First-principles data

- all-amorphous Al2O3-on-SiO2 stack, Al atom (bonded to 4 O at 1.73 to 1.85 Å; 2.3 Å from the defect's centre; 3.6 Å into the amorphous Al2O3 from the interface) at an O vacancy (charge 0; 5.2 Å into the amorphous Al2O3 from the interface) in a stack: HSE06 ΔSCF (remark: atoms' shifts narrowly missed their lab check; one small model of the interface; the frozen core made Al's shifts 12% off in test molecules) Al 2p core-electron binding energy shift (ΔCEBE), zeroed at the interior average of the amorphous Al2O3 film without the defect 0.02 eV
- Ta2Si (I4/mcm), interstitial N next to a vacancy of Ta: LAK + defect scattering theory (remark: not checked against measurements; spin-orbit coupling would change it) Δρ_0,avg/c in the dilute limit 66.4 μΩ cm per at.%
- SiO2 on (001)-oriented Si, Si atom (bonded to 3 O at 1.61 to 1.62 Å and 1 B at 2.09 Å; bonded to the added B; 0.3 Å into the Si from the interface) at a Si dangling bond (backed by three Si, a model of the Pb1 centre) with B in place of the Si (charge 0; 1.1 Å into the Si from the interface) in a stack: PBEsol ΔSCF on HSE06 geometries (remark: atoms' shifts narrowly missed their lab check; one small model of the interface; the frozen core made Si's shifts 12% too large in test molecules) ΔE_B(Si 2p) referenced to the mean E_B inside the Si without the defect 1.91 eV, initial-state contribution to the Si 2p core-level shift relative to the mean line position inside the defect-free Si 0.73 eV, ΔBE(Si 2p), final-state term, w.r.t. mean line inside defect-free Si 1.18 eV
- Sb on Si's site near the interface of Si4O5N2 on Si(001), 1.2 Å into the amorphous Si4O5N2 from interface 2, at a site bonded to 1 N + 3 O: hybrid DFT (HSE06) (remark: one site in one model) spin-only total magnetic moment of the supercell, charge state +1 0.00 μ_B, minimum bond length at the Sb atom (Sb–O bond), charge state +1 1.931 Å, atomic charge of Sb in the intrinsic atomic orbital basis, charge state +1 1.16 e
- a-Si:H (10% H, H12Si108 cell), reaction Si-Si + H2S → Si-SH + H-Si of one molecule with one Si-Si bond, at one 2.36 Å bond picked as typical, with the attacked Si bonded to 4 Si, and the leaving Si to 4 Si at angles of 88°, 102° and 111° to the bond, with the molecule beside it, before it reacts: r2SCAN+rVV10 (remark: a learned potential made the glass; other bonds change too) q_Bader(attacked Si) -0.09 e, net atomic charge of the leaving Si from Bader analysis -0.02 e, partial charge (Bader) on the molecule's S -0.23 e, Bader charge on the transferred H atom -0.03 e
- OH-terminated α-cristobalite SiO2(101) with 4.9 OH nm⁻² as single silanols, reaction O-B(OEt)2* + H2O → O-B(OH)(OEt)* + EtOH (co-reactant's ligand exchange; following O-H* + B(OEt)3 → O-B(OEt)2* + EtOH; the grafted B is bonded to one O of the surface), 1.63 nm² cell: transition-state theory on r2SCAN+rVV10 (remark: this method missed its lab check on barriers; the products lie above the transition state) log_10 k(300 °C) for barrier crossing by the adsorbed reactant (k in s⁻¹) 6.7, log_10 k(400 °C) for barrier crossing by the adsorbed reactant (k in s⁻¹) 7.5
- protonolysis reaction Si(OCH3)4(g) + CH3SH(g) → Si(OCH3)3(SCH3)(g) + CH3OH(g): ωB97M-V//ωB97X-D3(BJ) transmission coefficient κ (Eckart tunneling, highest TS, 100 °C) 1.1, transmission coefficient κ (Eckart tunneling, highest TS, 200 °C) 1, transmission coefficient κ (Eckart tunneling, highest TS, 300 °C) 1, transmission coefficient κ (Eckart tunneling, highest TS, 400 °C) 1
- ZnO (P63mc), wurtzite structure, under a constant hydrostatic pressure of 8 GPa, in shear on (0001) along [1-100], other stresses relaxed, stress and strain counted from the hydrostatic state: DFT (r2SCAN) separation of the zinc–oxygen neighbours most extended by the load when sheared to 35% strain 2.029 Å
- aqueous-phase [La(C2O4)2(H2O)4]−, dodecahedral, singlet, ligand bound by 4 carboxyl O; ligand, in any protonation state: oxalate: B3LYP-D4/C-PCM with no outer waters largest harmonic vibrational wave number ν̃ 3845 cm⁻¹
- aqueous equilibrium [Cu(H2PO4)2(H2O)4] + H2PO4⁻ ⇌ [Cu(H2PO4)3(H2O)2]⁻ + 2 H2O, ligand, in any protonation state: phosphate: ωB97M-V/C-PCM//B3LYP-D4 with no outer waters (remark: the same calculation in ωB97M-V/SMD missed its lab check) decadic logarithm of the complexation constant at 25 °C 7.5
- 4H-SiC, gold atom occupying a silicon lattice site (Au_Si), 4H polytype, charge +1, spin 1, on the hexagonal site of Si, about Cs symmetry, nucleus: C with 4 Si at 1.88 to 1.89 Å, 6.38 Å from the atom with the most spin, mean of 3 alike: hybrid DFT (HSE06) (remark: the ground state is unsure) ¹³C hyperfine tensor eigenvalue with the smallest absolute value 4.82 MHz, A(¹³C) principal value (second largest in magnitude) 4.92 MHz, largest-magnitude principal value of the ¹³C hyperfine tensor 10.8 MHz, core-polarization correction to the ¹³C Fermi-contact hyperfine coupling -1.99 MHz
- pristine Ir(111), band of the skeletal bend at C bonded to three C and Pt (mixed with the skeletal bend at CH bonded to two C, Ir and Pt; Ir-C stretch of CH2 bonded to C and Ir; the 2nd highest in wavenumber of 3 such; one mode per cell) at the reacting site after the step Pt(MeCp)Me3 → C9H15Pt* + H* (Pt(MeCp)Me3 dissociates at a C-H bond of the ring's methyl), 1.0 nm² cell: r2SCAN+rVV10 (remark: the product may have lower forms) proportion of the band due to the named motion 46 %
- individual W atom on the (110) surface of Rh: transition-state theory on r2SCAN+rVV10 with PBEsol's prefactor (remark: this method missed its lab check on barriers; the adatom is metastable, as it's lower once it enters or rearranges the surface; the slab's magnetism may be an artefact) exchange frequency per pathway with a surface atom at 25 °C 680000 s⁻¹, exchange frequency per pathway with a surface atom at 100 °C 1.3e+07 s⁻¹, exchange frequency per pathway with a surface atom at 250 °C 4.1e+08 s⁻¹, exchange frequency per pathway with a surface atom at 400 °C 2.7e+09 s⁻¹
- reaction Ta(CH3NCH2)(N(CH3)2)4* → Ta(N(CH3)2)4* + CH3NCH2* on N-terminated ε-TaN(10-11): rev-vdW-DF2 Ta-N bond length in the transition state (breaking bond) 3.26 Å, magnitude of the TS imaginary frequency with the slab atoms held fixed 38 cm⁻¹, net QTAIM charge on the adsorbate in the transition state -0.53 e, ZPE(TS) − ZPE(reactant state) -0.03 eV
- aqueous [TiCl3(OH)(H2O)2]⁰/⁻ redox couple: PBE0-D3(BJ)/SMD//B3LYP-D4 with no outer waters and a literature proton hydration energy (remark: the same calculation in ωB97M-V/SMD missed its lab check; the method's mean absolute error on like measurements is 0.38 V) standard electrode potential relative to the standard hydrogen electrode (SHE) -0.02 V
- low-density amorphous structure of InGaZnO4 at 4.75 grams per cubic centimetre, O atom (neighbours Zn at 1.90 Å (which has 2 O), Zn at 1.99 Å (4 O), In at 2.21 Å (6 O); 2.29 Å from the defect) at an O vacancy holding one H (charge 0; as H on metal; the missing O was bonded to 1 In and 3 Zn; nearest metals Zn at 1.8 Å, Zn at 1.9 Å, In at 2.1 Å, Zn at 2.3 Å and Zn at 3.4 Å): LAK on r2SCAN geometries (remark: a learned potential made the glass; this form is never the stable one in HSE06) s-channel spin population in the atom's projector augmented-wave sphere 0.006 electrons, p component of the local spin magnetization in the PAW sphere 0.070 electrons
- reaction TiF4(g) + 37/12 SiH3CH3(g) → TiSi2(s) + 1/3 SiF3CH3(g) + 3/4 SiF4(g) + 13/4 H2(g) + 11/4 CH4(g): r2SCAN+rVV10//rev-vdW-DF2 (remark: this method missed its lab check, putting depositions too far uphill) ΔE_elec of reaction -2.41 eV, Gibbs reaction energy at 200 °C, all gases at 1 bar each -3.55 eV, Gibbs reaction energy at 300 °C, all gases at 1 bar each -3.80 eV, Gibbs reaction energy at 400 °C, all gases at 1 bar each -4.05 eV
- the reaction Ru(acac)2(CO)2* → Ru(acac)2(CO)* + CO* on Al-terminated RuAl(100) precovered with 4.3 C2H5 per nm², 1.61 nm² cell, acac: acetylacetonate: RPBE//rev-vdW-DF2 (remark: the reactant is unbound in this method, so this means little) forward activation barrier from the adsorbed reactant 2.31 eV
- monoclinic ZrO2 (P21/c), niobium–hydrogen defect pair (Nb_Zr–H_i), charge +1, spin 1/2, about C1 symmetry, nucleus: Zr with 7 O at 2.05 to 2.26 Å, 3.41 Å from the atom with the most spin: PBEsol on HSE06 geometries (remark: hardly checked against measurements for such a metal; the isotropic part is numerically unsure by about 3 MHz; the isotropic part lacks core polarization) ⁹¹Zr isotropic hyperfine coupling constant -11.8 MHz
- CO2 on CO-precovered Mo(321) (9.0 CO/nm²), 1.11 nm² cell: rev-vdW-DF2 (remark: the layer rearranges into a higher form than its reference, and a lower one may exist; the layer has a lower arrangement that the search missed; the search may have missed a lower arrangement of the layer) net QTAIM charge on the adsorbate -1.21 e, adsorbate-induced work function change 0.15 eV, ω_max of the adsorbate (harmonic) 1277 cm⁻¹
- wurtzite GaN (P63mc), P on N's site next to interstitial Ga, net spin 0 μB at charge +3 and 1 μB at charge +2, in a metastable form at charge +2: HSE06 + one-dimensional multiphonon theory (remark: one charge is never the lowest (negative U); from an extrapolated curve; near or past the s-wave limit, so it only shows fast capture; depends on where the coupling is taken; such values missed their lab check badly, and real capture can be far faster) direct non-radiative multiphonon capture cross-section for electrons at 300 K, defect initially in charge state +3 6.3e-13 cm², direct non-radiative multiphonon capture cross-section for electrons at 150 K, defect initially in charge state +3 8.7e-13 cm², direct non-radiative multiphonon capture cross-section for electrons at 450 K, defect initially in charge state +3 6e-13 cm², C_n (300 K, direct multiphonon capture, defect charge q = +3 before capture) 1.6e-05 cm³/s, activation energy of the electron capture cross-section near 300 K, charge state +3 -0.01 eV
- Ru₂Al₃ (I4/mmm, tetragonal), Cl randomly substituted for Al, Al-site fraction 10%, overall site fraction 6.0/100: DFT-PBEsol smallest nearest-neighbour separation between chlorine atoms 2.76 Å, minimum Cl–Ru nearest-neighbor distance 2.27 Å, minimum Cl–Al nearest-neighbor distance 2.55 Å, smallest nearest-neighbour separation between ruthenium atoms 2.86 Å, minimum Ru–Al nearest-neighbor distance 2.44 Å, smallest nearest-neighbour separation between aluminum atoms 2.61 Å
- the aqueous cleavage of the Si-O bond of Si(C6H5)(OH)2-OSiH3 (a cluster model of a low-k film or a silane's monolayer) by HF2⁻, 3 further explicit waters, etchant at 1 mol/L, an alternative to the lowest path found, associative path: PBE0-D3(BJ)/SMD//B3LYP-D4 (remark: this method missed its lab check) Gibbs free energy barrier at 25 °C (largest rise from the reactants or any preceding minimum) 54.2 kJ/mol
- ligand-exchange pathway from InF3 + SiCl4 to InClF2 + SiCl3F in the gas phase: transition-state theory with Eckart tunneling on PBE0-D3(BJ)//ωB97X-D3(BJ) (remark: not checked against measurements; part of the path wasn't followed, so the barrier may be higher; overstated, as the saddle lies below the reactants) log10 of the high-pressure-limit rate constant (cm³ molecule⁻¹ s⁻¹) at 100 °C -11.6, log10 of the high-pressure-limit rate constant (cm³ molecule⁻¹ s⁻¹) at 200 °C -12.2, log10 of the high-pressure-limit rate constant (cm³ molecule⁻¹ s⁻¹) at 300 °C -12.6, log10 of the high-pressure-limit rate constant (cm³ molecule⁻¹ s⁻¹) at 400 °C -12.8
- amorphous In-Ga-Zn oxide (In:Ga:Zn = 2:3:1), In atom (bonded to 5 O at 2.08 to 2.27 Å), defect-free, quenched sample 7: r2SCAN with semicore states (remark: such values missed their lab check, which had only other elements; a learned potential made the glass) C_Q (e²qQ/h) of ¹¹⁵In 353 MHz
- SiF_ad on the Si termination of tetragonal WSi2(112) already bearing O adatoms at an areal density of 12.9 nm⁻², 1.24 nm² cell: rev-vdW-DF2 (remark: the surface itself rearranges; the layer rearranges into a higher form than its reference, and a lower one may exist; may include a further rebuilding of the surface) net QTAIM charge on the adsorbate 0.00 e, adsorbate-induced work function change 0.07 eV, ω_max of the adsorbate (harmonic) 800 cm⁻¹
- t-Hf0.5Zr0.5O2 (space group P42/nmc) with 1.56% of the anion sites occupied by S, stress-free, one quasi-random Hf16Zr16O63S cell: DFT (LDA) (remark: the same calculation in r2SCAN+rVV10 missed its lab check) E − E_Pca2_1 54.5 meV per formula unit
- Co(0001) surface carrying 14.3 adsorbed hydrogen atoms per nm², with no termination before adsorption, reaction H(g) → H(surface), 0.63 nm² cell: RPBE//r2SCAN+rVV10 (remark: r2SCAN+rVV10 missed its lab check) mean ΔE_rxn from zero up to this coverage -2.62 eV
- reaction HfHCp(NH)Cl* → HfH(NH)Cl* + (Cp)* on Hf/N-terminated HfN(100): harmonic transition-state theory on RPBE//rev-vdW-DF2 (remark: a much lower path may exist) log10 of the forward rate constant in s⁻¹ at 200 °C -4.4, log10 of the forward rate constant in s⁻¹ at 300 °C -1.3, log10 of the forward rate constant in s⁻¹ at 400 °C 0.9, 300 °C reverse rate constant per site at unit coverages, log10(k/s⁻¹) 4.0
- beta-Si3N4 (P63/m), carbon–titanium defect pair (C_Si–Ti_Si), in its lowest form at each charge: hybrid DFT (HSE06) (remark: the supercell may bias an open shell's anisotropy; not checked against measurements) ΔE^f (q = -1, E_F = E_v, hydrostatic, ΔV/V_0 = -1.5%) 53 meV, ΔE^f (q = -1, E_F = E_v, hydrostatic, ΔV/V_0 = +1.5%) -68 meV, strain-induced shift in formation energy under +2% in-plane biaxial strain on (001), q = -1, E_F = E_VBM -434 meV, formation energy at -1% strain under [100] uniaxial stress relative to the unstrained crystal, charge state -1, energetically most favourable orientation, Fermi level at the valence band maximum -53 meV, formation energy at +1% strain under [100] uniaxial stress relative to the unstrained crystal, charge state -1, energetically most favourable orientation, Fermi level at the valence band maximum -188 meV
- Ga_Hf point defect close to the interface of amorphous HfO2 on amorphous InGa3Zn2O8, 1.5 Å into the amorphous HfO2 from interface 2, at a site bonded to 6 O: HISS (remark: one site in one model; a metastable level in HSE06; includes a wider rearrangement of the stack; involves a charge at which the stack's own anions bond to each other; the same calculation in HSE06 missed its lab check) E(+1/0) − E_V, with E_V of amorphous InGa3Zn2O8 1.92 eV
- O dangling bond (backed by one Si) near the interface of SiO2 on 3C-SiC(001), 3.6 Å into the amorphous SiO2 from interface 1: DFT (r2SCAN) (remark: one site in one model; shallow levels aren't counted; its depth differs with its charge) stable charge with the Fermi level at the VBM of 3C-SiC 0.00 e, stable charge with the Fermi level at the CBM of 3C-SiC -1 e